Task: estimate the DFT (PBEsol) result for LaLuO3 (P3m1) (-1.6% biaxial strain in the (11-20) plane) (remark: doubtful).
Answer: harmonic average of the effective mass of holes over crystal directions 1.148 m_e

Task: estimate the rVV10 result for PtTaSSe<sub>3</sub> (#156) (remark: without LO-TO splitting).
Answer: highest Γ-point phonon frequency 312 cm^-1

Q: What does r2SCAN meta-GGA give for InAlMgSiO<sub>6</sub> (#146)?
A: The V/N is 9.6 Å3/atom.

Task: estimate the PBEsol+DMFT result for Cu<sub>4</sub>O<sub>3</sub> (#141) (-2.4% biaxial strain in the (110) plane).
Answer: maximum PM-phase persistent d-shell moment 0.837 μ_B and largest instantaneous d-shell moment m<sub>inst</sub> 0.943 μ_B